When ScAlCrTiO6 (P1) is calculated with r2SCAN+U, the enthalpy of formation is -3.2 eV per atom.
We ran r²SCAN on EuCuOSe (P4/nmm) and found that its calculated electronic band gap is 0.0 eV.